Simulation summary

r²SCAN+rVV10 predicts that Ag2Te3 (Fdd2) has a ratio of the second-greatest to the greatest of the three principal plasma energies of 0.81, a share of sunlight that a flat surface absorbs of 43 %, a transmittance of daylight through a film 200 nm thick of 0.00 %, a plasmonic quality −ε1/ε2 at 555 nm of 0.25, a reflectance at 555 nm of 51 % and a contrast of the reflectance between polarisations at 555 nm of 39 points.
DFT-r2SCAN gives Ta3P (P42/n) a ratio of the second-greatest to the greatest of the three principal plasma energies of 0.92, a share of sunlight that a flat surface absorbs of 42 %, a transmittance of daylight through a film 10 nm thick of 19 %, a plasmonic quality −ε1/ε2 at 633 nm of 0.00, a reflectance at 633 nm of 55 % and a contrast of the reflectance between polarisations at 633 nm of 0 points.
DFT-r2SCAN predicts that MnNiSi (Pnma) has a ratio of the second-greatest to the greatest of the three principal plasma energies of 0.92, a share of sunlight that a flat surface absorbs of 45 %, a transmittance of daylight through a film 10 nm thick of 23.2 %, a plasmonic quality −ε1/ε2 at 555 nm of 0.00, a reflectance at 555 nm of 52 % and a contrast of the reflectance between polarisations at 555 nm of 10 points.
DFT-r2SCAN gives CaLaGe2 (Amm2) a ratio of the second-greatest to the greatest of the three principal plasma energies of 0.59, a share of sunlight that a flat surface absorbs of 55 %, a transmittance of daylight through a film 10 nm thick of 30 %, a plasmonic quality −ε1/ε2 at 633 nm of 0.00, a reflectance at 633 nm of 41 % and a contrast of the reflectance between polarisations at 633 nm of 12 points.
r²SCAN+rVV10 predicts that Ba2ZnIn7 (P4mm) has a ratio of the second-greatest to the greatest of the three principal plasma energies of 1, a share of sunlight that a flat surface absorbs of 38 %, a transmittance of daylight through a film 10 nm thick of 16 %, a plasmonic quality −ε1/ε2 at 633 nm of 0.00, a reflectance at 633 nm of 58 % and a contrast of the reflectance between polarisations at 633 nm of 0 points.
DFT-r2SCAN predicts that VCu (P21/m) has a ratio of the second-greatest to the greatest of the three principal plasma energies of 0.85, a share of sunlight that a flat surface absorbs of 40 %, a transmittance of daylight through a film 10 nm thick of 15 %, a plasmonic quality −ε1/ε2 at 633 nm of 0.00, a reflectance at 633 nm of 60 % and a contrast of the reflectance between polarisations at 633 nm of 10 points.
DFT-r2SCAN gives MnAl2 (I4/mmm) a ratio of the second-greatest to the greatest of the three principal plasma energies of 1, a share of sunlight that a flat surface absorbs of 44 %, a transmittance of daylight through a film 200 nm thick of 0.00 %, a plasmonic quality −ε1/ε2 at 555 nm of 0.00, a reflectance at 555 nm of 47 % and a contrast of the reflectance between polarisations at 555 nm of 1 points.
r²SCAN+rVV10 gives Ni2BiTe (P-6m2) a ratio of the second-greatest to the greatest of the three principal plasma energies of 1, a share of sunlight that a flat surface absorbs of 34 %, a transmittance of daylight through a film 10 nm thick of 31 %, a plasmonic quality −ε1/ε2 at 633 nm of 0.59, a reflectance at 633 nm of 65 % and a contrast of the reflectance between polarisations at 633 nm of 10 points.